crystal; space group; theory; result
Ag₂ZnFeF₇ weberite; -; r2SCAN+U; "elastic constant (C11) 143 GPa; elastic constant (C12) 71.5 GPa; elastic constant (C13) 56.3 GPa; elastic constant (C22) 112 GPa; elastic constant (C23) 66.0 GPa; elastic constant (C33) 104 GPa"
LaMg₈Pd₄; I4/mmm, #139; r2SCAN meta-GGA; "elastic constant (C11) 132 GPa; elastic constant (C12) 44.6 GPa; elastic constant (C13) 32.4 GPa; elastic constant (C33) 160 GPa; elastic constant (C44) 16.0 GPa; elastic constant (C66) 17.1 GPa"
TiIr₇; Fm-3m, #225; r2SCAN meta-GGA; "elastic constant (C11) 572 GPa; elastic constant (C12) 236 GPa; elastic constant (C44) 274 GPa"
Sm₂ReO₅; P4/n, #85; r2SCAN meta-GGA; "elastic constant (C11) 269 GPa; elastic constant (C12) 128 GPa; elastic constant (C13) 90.6 GPa; elastic constant (C33) 195 GPa; elastic constant (C44) 68.2 GPa; elastic constant (C66) 65.0 GPa"